bare (111)-oriented iridium surface, surface Ir atom (bonded to 9 Ir, and to C of the adsorbate; 0.2 Å above the adsorbate-free surface's top heavy atom; one of 2 alike) beside the adsorbed product of the step W(CO)5* → W(CO)4* + CO* (earlier: W(CO)6 dissociates at its bond to CO), coverage 0.98 per nm²; r²SCAN+rVV10 (remark: the product may have lower forms); shortest Ir–Ir bond 2.72 Å; longest Ir-Ir bond distance 2.86 Å; interatomic distance of the Ir-C bond (substrate to adsorbate) 1.83 Å